Calculated properties

A (11-20) slab of trigonal Ag2As2CaSr (space group #164) (6.7 Å slab) was studied in r2SCAN, where its mean distance to the nearest neighbour equals 2.789 Å, its distance between the film's outermost nuclei equals 4.907 Å and its shortest distance between two atoms equals 2.606 Å.

Within r2SCAN+D3(BJ), a sheet of TiSnS3Se (space group Cm) (1 layer) is found to have a mean distance to the nearest neighbour of 2.493 Å, a height between the outermost atoms of 3.023 Å, a lattice constant a of 3.574 Å and a lattice constant b of 6.315 Å.

Within r2SCAN, a (10-10) slab of hexagonal tungsten tetraboride (space group #194) (10.2 Å slab) is found to have a mean distance to the nearest neighbour of 1.805 Å, a distance between the film's outermost nuclei of 8.355 Å and a shortest distance between two atoms of 1.647 Å.

Within r2SCAN+D3(BJ), a 2D form of monoclinic Mo2S6W (space group #8) (4-layer-thick film) is found to have a mean distance to the nearest neighbour of 2.400 Å, a height between the outermost atoms of 21.57 Å and a mean spacing of the layers of 6.154 Å.

A (11-20) slab of trigonal Ag4CuIn3 (space group #156) (4.6 Å slab) was studied in r2SCAN, where its mean distance to the nearest neighbour equals 2.709 Å, its distance between the film's outermost nuclei equals 3.737 Å and its shortest distance between two atoms equals 2.337 Å.

A (010) slab of orthorhombic BPd2 (space group #58) (7.6 Å slab) was studied in r2SCAN, where its mean distance to the nearest neighbour equals 2.082 Å, its distance between the film's outermost nuclei equals 6.333 Å and its shortest distance between two atoms equals 2.056 Å.

The (100) surface of Fe2PdNi2 (space group P4/mbm) (10.1 Å film) was studied in PBEsol, where its mean distance to the nearest neighbour equals 2.415 Å, its distance between the film's outermost nuclei equals 8.774 Å and its shortest distance between two atoms equals 2.353 Å.

Within HSE06+D3, a 2D form of monoclinic MoS6WZr (space group #8) (thickness 1 layer) is found to have a mean distance to the nearest neighbour of 2.411 Å, a height between the outermost atoms of 3.200 Å, a lattice constant a of 3.266 Å and a lattice constant b of 17.11 Å.

Within HSE06+D3, a 2D form of rhombohedral I6Li2Te (space group #148) (2-layer-thick film) is found to have a mean distance to the nearest neighbour of 2.939 Å, a height between the outermost atoms of 10.34 Å and a mean spacing of the layers of 6.957 Å.

A (110) slab of Al2Ni2PtRu (thickness ~8 Å, Cu replacing the outermost Al atoms) was studied in PBEsol, where its mean distance to the nearest neighbour equals 2.434 Å, its height between the outermost atoms equals 5.935 Å and its distance from a replaced site to the nearest atom of the rest of the film equals 2.420 Å.

Within r2SCAN, a (110) slab of orthorhombic Co2NiRb2S4 (space group #69) (4.9 Å slab) is found to have a mean distance to the nearest neighbour of 2.391 Å, a distance between the film's outermost nuclei of 5.133 Å and a shortest distance between two atoms of 2.115 Å.

Within r2SCAN+D3(BJ), a sheet of Ta5Se2 (space group I4/mmm) (2 layers) is found to have a mean distance to the nearest neighbour of 2.752 Å, a height between the outermost atoms of 20.55 Å and a mean spacing of the layers of 11.62 Å.

The (100) surface of LaPd5Al2 (space group I4/mmm) (4.2 Å film) was studied in r2SCAN, where its mean distance to the nearest neighbour equals 2.592 Å, its distance between the film's outermost nuclei equals 2.467 Å and its shortest distance between two atoms equals 2.498 Å.

Within r2SCAN, a (10-10) slab of hexagonal CaPd2Sn (space group #194) (11.8 Å slab) is found to have a mean distance to the nearest neighbour of 2.736 Å, a distance between the film's outermost nuclei of 10.15 Å and a shortest distance between two atoms of 2.628 Å.

Within r2SCAN, the (100) surface of RhCu (space group I41/amd) (11.1 Å film) is found to have a mean distance to the nearest neighbour of 2.554 Å, a distance between the film's outermost nuclei of 9.264 Å and a shortest distance between two atoms of 2.539 Å.

A 2D form of monoclinic HfS2Te2Zr (space group #10) (2-layer-thick film) was studied in r2SCAN+rVV10, where its mean distance to the nearest neighbour equals 2.653 Å, its height between the outermost atoms equals 10.29 Å and its mean spacing of the layers equals 6.523 Å.

Within r2SCAN, the (101) surface of Ag7Cu3 (space group P4/mmm) (8.5 Å film) is found to have a mean distance to the nearest neighbour of 2.668 Å, a distance between the film's outermost nuclei of 7.625 Å and a shortest distance between two atoms of 2.412 Å.

Within r2SCAN, a (11-20) slab of hexagonal BiN2STi4 (space group #187) (6.4 Å slab) is found to have a mean distance to the nearest neighbour of 2.185 Å, a distance between the film's outermost nuclei of 5.909 Å and a shortest distance between two atoms of 1.969 Å.

A (11-20) slab of hexagonal BiCsSn (space group #186) (9.2 Å slab) was studied in r2SCAN, where its mean distance to the nearest neighbour equals 3.249 Å, its distance between the film's outermost nuclei equals 8.217 Å and its shortest distance between two atoms equals 2.819 Å.

Within PBEsol, a (110) film of Sc3Ru2Co (about 9 Å thick ({110} on the underlying cubic axes), with Mg for the outermost Co) is found to have a mean distance to the nearest neighbour of 2.658 Å, a height between the outermost atoms of 8.772 Å and a distance from a replaced site to the nearest atom of the rest of the film of 3.015 Å.

Within PBEsol, a (10-10) slab of trigonal Ag2LaLiP2 (space group #164) (14.8 Å slab) is found to have a mean distance to the nearest neighbour of 2.581 Å, a distance between the film's outermost nuclei of 13.41 Å and a shortest distance between two atoms of 2.405 Å.

Within r2SCAN+D3(BJ), a 2D form of orthorhombic NbNiTe5 (space group #63) (2-layer-thick film) is found to have a mean distance to the nearest neighbour of 2.642 Å, a height between the outermost atoms of 11.19 Å and a mean spacing of the layers of 6.684 Å.

A (0001) film of CoNi3Cu2 (about 12 Å thick, with Pd for the outermost Ni) was studied in PBEsol, where its mean distance to the nearest neighbour equals 2.444 Å, its height between the outermost atoms equals 10.49 Å and its distance from a replaced site to the nearest atom of the rest of the film equals 2.469 Å.

A (001) slab of tetragonal In6Ir4Sr (space group #121) (10.0 Å slab) was studied in r2SCAN, where its mean distance to the nearest neighbour equals 2.700 Å, its distance between the film's outermost nuclei equals 9.003 Å and its shortest distance between two atoms equals 2.585 Å.

Within r2SCAN, a (110) slab of monoclinic Mg13Mn (space group #12) (14.2 Å slab) (remark: not the ground state) is found to have a mean distance to the nearest neighbour of 2.957 Å, a distance between the film's outermost nuclei of 12.96 Å and a shortest distance between two atoms of 2.867 Å.

A 2D form of triclinic FSeTe (space group #2) (thickness 1 layer) was studied in rVV10, where its mean distance to the nearest neighbour equals 2.439 Å, its height between the outermost atoms equals 3.418 Å, its lattice constant a equals 3.717 Å and its lattice constant b equals 7.256 Å.

Within PBEsol, a (100) slab of tetragonal BaIr2Sn2 (space group #139) (6.7 Å slab) is found to have a mean distance to the nearest neighbour of 2.723 Å, a distance between the film's outermost nuclei of 4.889 Å and a shortest distance between two atoms of 2.526 Å.

Within HSE06+D3, a sheet of B7N4P3 (space group Cm) (2 layers) is found to have a mean distance to the nearest neighbour of 1.544 Å, a height between the outermost atoms of 3.917 Å and a mean spacing of the layers of 3.633 Å.

A (110) slab of tetragonal MgNbPt2 (space group #123) (8.1 Å slab) was studied in r2SCAN, where its mean distance to the nearest neighbour equals 2.760 Å, its distance between the film's outermost nuclei equals 6.852 Å and its shortest distance between two atoms equals 2.734 Å.

Within r2SCAN, a (10-10) slab of trigonal Bi4Pt3Te2 (space group #157) (12.2 Å slab) is found to have a mean distance to the nearest neighbour of 2.683 Å, a distance between the film's outermost nuclei of 10.85 Å and a shortest distance between two atoms of 2.621 Å.

A (100) slab of tetragonal AlSc2Si2 (space group #127) (19.6 Å slab) was studied in r2SCAN, where its mean distance to the nearest neighbour equals 2.549 Å, its distance between the film's outermost nuclei equals 18.47 Å and its shortest distance between two atoms equals 2.343 Å.

Within r2SCAN, a (11-20) slab of rhombohedral Co2Sb3 (space group #167) (9.6 Å slab) is found to have a mean distance to the nearest neighbour of 2.443 Å, a distance between the film's outermost nuclei of 8.526 Å and a shortest distance between two atoms of 2.401 Å.